Calculated properties

The recoil ejection of O from the surface of hydroxylated (001) surface of monoclinic HfO2 with 7.6 bridging OH per nm² (kick along the outward normal to the O atom, which has 2 O-Hf bonds to the surface and lies 0.78 Å below the highest atom, 1.06 nm² cell at 0 K) was studied in r2SCAN+rVV10 on r2SCAN geometries (remark: not checked against measurements), where its neutral O removal energy at frozen geometry equals 9.78 eV.
Within a mean-field microkinetic model on rev-vdW-DF2 (worse than guessing on published processes), thermal ALD of HfN on Hf/N-terminated HfN(100) from HfBr4, then (CH3)2NNH2 (doses: 10 Pa for 2 s then 100 Pa for 10 s, with 5 s purges) (remark: this model missed its lab check; the model lacks some of a nitride's states, so a lack of growth may be false; no growth of HfN; that may be false, as this functional puts deposition too far uphill) is found to have a net Hf growth per cycle at 100 °C of 0.00 atoms/nm², a net N growth per cycle at 100 °C of 0.00 atoms/nm², a net Hf growth per cycle at 200 °C of 0.00 atoms/nm², a net N growth per cycle at 200 °C of 0.00 atoms/nm², a net Hf growth per cycle at 300 °C of 0.00 atoms/nm² and a net N growth per cycle at 300 °C of 0.00 atoms/nm².
Within harmonic transition-state theory on r2SCAN+rVV10//rev-vdW-DF2, the reaction IrF6* + H* → IrF5* + HF* on Si-terminated IrSi(011) (axes b < a < c) precovered with 10.2 H per nm² (1.57 nm² cell) (remark: the same calculation in rev-vdW-DF2 missed its lab check on clean surfaces' barriers; the barrier may be too low, as DFT didn't follow the whole path; DFT didn't follow the whole path; may be too fast, as any rise to the separated fragments isn't counted; further bonds break past the saddle) is found to have a common logarithm of the rate constant of the forward reaction in s⁻¹ per site, at 200 °C and unit coverages of -6.1, a common logarithm of the rate constant of the forward reaction in s⁻¹ per site, at 300 °C and unit coverages of -2.5 and a common logarithm of the rate constant of the forward reaction in s⁻¹ per site, at 400 °C and unit coverages of 0.0.
Within PBEsol ΔSCF on r2SCAN+rVV10 geometries, a Sb atom (in C3H9ClSbSeSi; bonded to Cl and Se, and to O of the surface) of the adsorbed product of the step O-SbCl2* + Se(SiMe3)2 → O-SbCl(Se(SiMe3))* + SiMe3Cl (earlier: SbCl3 binds at O-H and loses Cl as HCl) on OH-terminated α-cristobalite SiO2(101) bearing 4.9 single Si–OH groups per square nanometer (coverage 0.61 per nm²) (remark: its lab check passed, but had no case like this; its calibration, in a metal, may not carry over; the product may have lower forms; less sure, as electrons probably drifted into a level that the hole pulls down) is found to have a Sb 3d5/2 binding energy (referenced to the vacuum level of the adsorbate-free surface, calibrated to one measured line) of 535.88 eV.
Within LDA, a one-layer AgGaP2Se6 sheet adopting the CuInP2S6 structure (in a form with no polar shift, on the polar form's lattice) (remark: not checked against measurements; it has no polar well) is found to have an E − E_polar of 0.0 meV per 10-atom cell.
An In atom (bonded to 6 O at 2.11 to 2.29 Å) (the higher in coupling of 2 such) in amorphous indium gallium oxide with an atomic In:Ga ratio of 3:1 (defect-free, quenched sample 5) was studied in r2SCAN with semicore states (remark: such values missed their lab check, which had only other elements; a learned potential made the glass; the sign means little, as η is near 1), where its nuclear quadrupole interaction constant C_Q(¹¹⁵In) equals 171 MHz.
Within ωB97M-V/SMD//B3LYP-D4 with no outer waters, aqueous [MoO(C6H5O7)(H2O)2] (distorted octahedral, doublet, ligand bound by 1 alcohol O and 2 carboxyl O, protonated at carboxyl O; ligand, in any protonation state: citrate) is found to have a Mo charge in Knizia's intrinsic atomic orbital scheme of 1.79 e, a net IAO charge of the citrate ligand of -1.71 e, an average IAO charge per water ligand of 0.22 e, an IAO-derived charge on the oxo (=O) ligand of -0.51 e, an intrinsic atomic orbital (IAO) charge of the most positive hydrogen of 0.454 e and an integrated spin density on Mo of 0.97.
The etch step (*Ge)Ge(OH)3 + H2O(g) + NH3(g) → *GeH + Ge(OH)4(g) + NH3(g) (H2O breaking the last Ge-Ge back bond, with NH3 as the proton's relay; once the site has reacted with 2 H2O) on hydrogen-terminated germanium (110) with one Ge-H bond per top-layer atom (1.36 nm² cell) was studied in RPBE//r2SCAN+rVV10 (remark: r2SCAN+rVV10 missed its lab check on barriers; may include the relief of strain in an etched pit), where its ΔE‡_rev (from an intermediate) equals 2.23 eV.
Within PBEsol ΔSCF on r2SCAN+rVV10 geometries, a Cl atom (bonded to 3 Co of the surface; one of 2 alike) of reacted SOCl2 (split into S (on Co), O (on Co) and 2 × Cl (on Co)) on pristine cobalt (0001) substrate (coverage 1.19 per nm²) (remark: other products may be lower) is found to have a Cl 2p3/2 core-level binding energy (CLBE, Fermi-level reference, aligned to one measured peak) of 198.64 eV.
The Ti-vacancy pair (Ti_Ga–Vac_O) in beta-Ga2O3 (on the Ga site with 6 O neighbours at a mean 2.00 Å and the O site with 4 Ga neighbours at a mean 2.01 Å, net spin 1 μB at charge +2 and 0 μB at charge +1, in a metastable form at charge +1) was studied in HISS (remark: one charge is never the lowest (negative U); it has rearranged away from the named sites; the pair isn't bound at some charges; this method missed its lab check), where its ε(2+/+) − E_v equals 3.85 eV and its E_c − ε(2+/+) equals 1.54 eV.
A surface N atom (bonded to 5 Ti, and to W of the adsorbate; level with the adsorbate-free surface's top heavy atom) beside the adsorbed product of the step WF6 → WF5* + F* on clean TiN(100) surface (coverage 0.86 per nm²) was studied in r2SCAN on r2SCAN+rVV10 geometries (remark: the program warned about the relaxation's electronic state; the product may have lower forms), where its N Bader charge (ground state) equals -1.83 e and its Bader charge of N with the core hole (hole charge included) equals -1.53 e.
Within RPBE + harmonic transition-state theory on rescaled r2SCAN geometries and vibrations, interstitial C diffusion in Au (Fm-3m, cubic) (remark: the same calculation in r2SCAN missed its lab check on diffusivities) is found to have a log10 of the diffusion coefficient in m²/s at 100 °C of -13.2, a log10 of the diffusion coefficient in m²/s at 400 °C of -10.1, a log10 of the diffusion coefficient in m²/s at 800 °C of -8.6, an apparent activation energy of the diffusion coefficient at 400 °C of 0.52 eV and a log10 D_0 (D_0 in m²/s, T = 400 °C) of -6.2.
Ag on Al's site in wurtzite AlN (P63mc) (charge 0, spin 1, about C1 symmetry, nucleus: N with 3 Al at 1.88 Å and 1 Ag at 2.17 Å, 3.42 Å from the atom with the most spin) was studied in HSE06, where its PAW-sphere p spin population of the atom equals 0.291 electrons.
Within r²SCAN, an O vacancy near the interface of amorphous La2O3 on amorphous HfO2 (1.5 Å into the amorphous La2O3 from interface 2, at a site bonded to 1 Hf + 2 La) (remark: one site in one model; the glass itself may hold the carrier; the same calculation in HSE06 missed its lab check) is found to have an ε(+1/0) − E_VBM, a-La2O3 of 3.38 eV.
Within PBE0-D3(BJ) on r2SCAN+rVV10 geometries, the reaction In-O + H2 → In-H + H-O of one molecule with one In-O bond in InGaZnO4 in the amorphous state (at one 2.09 Å bond picked for a low transition state, with the attacked In bonded to 5 O, and the leaving O to 1 Zn and 2 In at angles of 93° and 132° to the bond) (remark: a learned potential made the glass) is found to have a calculated E_g(Γ) before the molecule arrives of 3.42 eV and a calculated supercell band gap at Γ with the unreacted molecule nearby of 3.38 eV.
The N-Zr pair (N_O–Zr_La) in hexagonal La2O3 (charge 0, at a 4-fold site of O, C3v symmetry, local vibrational mode: the 2nd highest of 2, mostly of atoms other than the defect's N) was studied in r²SCAN (remark: its lab check passed, but had no case like this; may lie within the host's longitudinal optical band), where its ν_harm(¹⁵N) − ν_harm(¹⁴N) for isotopic substitution of the defect N equals -2.0 1/cm.
Within r2SCAN+rVV10, ZnEt2 adsorbed on bare anatase TiO2(001) (coverage 0.78 per nm², intact) (remark: the real surface's reconstruction is left out; the surface is metastable, as it has a lower form; at best metastable, as a reacted form is lower in r2SCAN+rVV10; a bond of the surface opens) is found to have a shortest C-Ti bond length between adsorbate and surface of 2.27 angstrom, a shortest H-Ti bond length between adsorbate and surface of 2.14 angstrom, a shortest Zn-O bond length between adsorbate and surface of 1.93 angstrom, a largest change in d(Zn–C) from the free to the adsorbed molecule of 0.218 angstrom and a largest change in d(C–H) from the free to the adsorbed molecule of 0.012 angstrom.
Within DD-PBE0 on HSE06 geometries, the Al-H pair (Al_Mg–H_i) in Mg1 O1 (charge +1, spin 1/2, about Cs symmetry, nucleus: Mg with 1 H at 1.84 Å and 6 O at 2.03 to 2.43 Å, 1.84 Å from the atom with the most spin) (remark: this charge is never the stable one; the isotropic part lacks core polarization) is found to have an A_iso(²⁵Mg) of -0.54 MHz and a ²⁵Mg axial hyperfine parameter b (A∥ = a + 2b) of -0.98 MHz.
Within rev-vdW-DF2, the band of the Ge-H stretch of GeH bonded to three Si (one mode per cell) at the reacting site before the step O-H* + SiMe3(NMe2) → O-SiMe3* + HNMe2 on Si0.5Ge0.5(100), with OH on each dimer's Si and H on its Ge, on alternate sides of the row (1.2 nm² cell) (remark: one random arrangement of the alloy) is found to have a ν̃_harm of 1956 1/cm.
An O atom (bonded to 3 In and 1 Ga; 3.16 Å from the defect) at an O vacancy (charge 0; the missing O was bonded to 2 In and 2 Zn; nearest metals Zn at 1.4 Å, Zn at 1.5 Å, In at 2.4 Å, In at 2.6 Å and Zn at 3.6 Å) in a-InGaZnO (In:Ga:Zn = 3:1:1) was studied in LAK on r2SCAN geometries (remark: such values missed their lab check; a learned potential made the glass), where its ¹⁷O quadrupolar coupling constant C_Q equals 3.88 MHz.
The reaction As-As + HF → As-F + H-As of one molecule with one As-As bond in As2Se3 in the amorphous state (at the bond with the lowest transition state found) was studied in r2SCAN on r2SCAN+rVV10 geometries (remark: barely checked against measurements; a learned potential made the glass; probably about 0.2 eV too low, to judge by coupled cluster on molecules), where its activation barrier ΔE‡ referenced to the molecule's most stable precursor state at the bond equals 1.22 eV.
Sb at the C position (Sb_C) in C1 N4 Si2 (Aea2, orthorhombic) was studied in r2SCAN with HSE06 band edges + a polaron self-interaction correction (remark: this method missed its lab check on levels), where its E_ZPL (electron capture, initial charge 0) equals 3.39 eV, its Franck-Condon shift d_FC for capture of an electron by a center of charge 0 equals 0.62 eV, its average phonon energy ⟨ħω⟩ for electron trapping at a defect of charge 0 equals 86 meV, its lower limit on the Huang–Rhys factor for electron capture by a center of charge 0 equals 7.2, its classical barrier for electron capture by multiphonon emission at a center of charge 0 equals 3.11 eV and its 300 K emission peak width (FWHM) for capture of a CBM electron by the 0 charge state equals 0.56 eV.
Within HSE06 (partly with r2SCAN force constants) + T-matrix and Boltzmann transport, Pt at the Al position (Pt_Al) in α-Al2O3 (charge -3, Pt relaxed off the site, no free-carrier scattering, 1e20 defects/cm³, averaged over directions) (remark: the same calculation in r2SCAN missed its lab check on dopants that give free carriers; may not be converged in the phonon mesh) is found to have a κ_L (300 K, defect mass perturbation only) of 26.4 W/(m K).
polar orthorhombic ZrO2 (space group Pca2_1) with 3.12% of the cations replaced by Ca and 6.25% by Nb (stress-free, one quasi-random Zr29Nb2CaO64 cell, uniform polarization reversal with oxygen crossing the cation planes, through Pbcm) was studied in r2SCAN+rVV10 (remark: this method missed its lab check; real films switch at far lower fields), where its ideal coercive field from the steepest point of the switching energy profile, forward equals 13.9 MV/cm and its intrinsic coercive field from the maximum slope of the switching path, backward equals 14.1 MV/cm.
The Al-Mg pair (Al_Si–Mg_Si) in β-Si3N4 (in its lowest form at each charge) was studied in HSE06 (remark: not checked against measurements), where its formation enthalpy change ΔH_f of the defect (q = -1, E_F = E_VBM) at -1.5% hydrostatic volumetric strain equals 260 meV, its formation enthalpy change ΔH_f of the defect (q = -1, E_F = E_VBM) at +1.5% hydrostatic volumetric strain equals -269 meV, its formation energy at -2% (001) biaxial strain relative to the unstrained crystal, charge state -1, Fermi level at the valence band maximum equals 658 meV, its formation energy at +2% (001) biaxial strain relative to the unstrained crystal, charge state -1, Fermi level at the valence band maximum equals -831 meV, its formation enthalpy change of the defect in charge state -1 with uniaxial loading along [100] to -1% strain, preferred orientation, Fermi energy at the valence-band edge equals 60 meV and its formation enthalpy change of the defect in charge state -1 with uniaxial loading along [100] to +1% strain, preferred orientation, Fermi energy at the valence-band edge equals -170 meV.
dangling bond on a silicon atom with two Si and one O nearest neighbors, in the vicinity of the HfSiO4/Si(001) interface (0.6 Å into the Si from interface 2, the lower (001) face of Si against HfSiO4, total charge -1, reaction: Si-H + H in a bond of the channel → bare Si + H2) was studied in HISS (remark: one path at one site in one model; the bonds that change differ from those named; the same calculation in HSE06 missed its lab check), where its energy of the initial state relative to the neutral dangling bond alone, H2 in the gas and an electron at the conduction edge of Si equals -0.72 eV, its energy of the transition state relative to the neutral dangling bond alone, H2 in the gas and an electron at the conduction edge of Si equals 0.78 eV and its energy of the final state relative to the neutral dangling bond alone, H2 in the gas and an electron at the conduction edge of Si equals 0.18 eV.
interstitially incorporated Zr in amorphous Ir45Ta55 (relaxed from the largest voids, mean over sites) was studied in PBEsol on r2SCAN geometries (remark: not checked against measurements; a learned potential made the glass), where its solution energy relative to bulk Zr equals 0.16 eV and its solution energy at the transition state of the lowest-barrier hop (bulk Zr reference) equals 1.61 eV.
Within LDA on r2SCAN+rVV10 geometries, a shorted MIM capacitor with a wurtzite Al0.67Sc0.33N(0001) dielectric and Mo(110) electrodes (8 cation planes thick, ordered alloy with zigzag chains of the rarer cation, bcc Mo strained to fit the film, single domain, with Si in place of all the outermost cations at its top interface, polarized away from the top interface) (remark: the same calculation in HSE06 missed its lab check; an interface reacted) is found to have an electron barrier Φ_e at the interface with negative bound polarization charge of 0.50 eV, an electron Schottky barrier height with polarization pointing toward the interface of 1.03 eV, a depth of the valence-band maximum below the electrode Fermi level (P away from the interface) of 2.14 eV and a p-type Schottky barrier with polarisation pointing towards the interface of 1.61 eV.
Within HSE06, H at the S position (H_S) in Ge4 S1 Se3 (P-1, triclinic) (an ordered alloy, with the pure elements as reservoirs) (remark: not checked against measurements) is found to have a formation energy ΔE_f with the Fermi level at the center of the bandgap of 2.26 eV, a ground-state defect charge for E_F − E_V = E_g/2 of 1 e, an energy of formation for net charge +1 with the electron chemical potential at the VBM of 1.53 eV and an energy of formation for net charge -1 with the electron chemical potential at the VBM of 3.17 eV.
A Zn atom (bonded to 4 O; 3.90 Å from the defect) (the lower in coupling of 2 such) at an O vacancy with one H 3.5 Å away (charge -1; as H on metal; the missing O was bonded to 1 In and 3 Zn; the metals nearest to the vacant site are Zn at 1.5 Å, Zn at 2.0 Å, Zn at 2.1 Å, In at 2.1 Å and In at 3.5 Å) in amorphous indium zinc oxide with an atomic In:Zn ratio of 1:3 was studied in r²SCAN (remark: such values missed their lab check; a learned potential made the glass; it may ionize in a larger cell; metals trap two of the electrons, and in HSE06 such forms are almost never as stable as charge +1; the sign means little, as η is near 1), where its ⁶⁷Zn quadrupolar coupling constant C_Q equals -19.0 MHz and its asymmetry parameter of the nuclear quadrupole interaction equals 0.90.
the dissociation of BHOC(CF3)(CHC(CF3)(O))* into hfac* and BH* on the Ir(100) surface (hfac: hexafluoroacetylacetonate) was studied in rev-vdW-DF2, where its B-O bond length in the transition state (breaking bond) equals 1.93 angstrom, its TS imaginary mode frequency with a frozen slab (absolute value) equals 322 1/cm, its net adsorbate charge at the transition state from Bader analysis equals -0.66 e and its zero-point energy correction to the forward activation energy equals -0.06 eV.
Within r2SCAN ΔSCF on r2SCAN+rVV10 geometries, a surface W atom (bonded to 10 W, and to 2 C and Ru of the adsorbate; 0.1 Å above the adsorbate-free surface's top heavy atom) beside intact adsorbed RuCp2 on pristine tungsten (110) substrate (coverage 0.88 per nm²) (remark: its lab check passed, but had no case like this; partly dissociated, with a bond stretched by over 18%) is found to have a XPS chemical shift of W 4f7/2 from the substrate component of -0.02 eV, an initial-state contribution to the W 4f7/2 core-level shift relative to the substrate peak of 0.14 eV and a final-state contribution to the W 4f7/2 core-level shift relative to the substrate peak of -0.16 eV.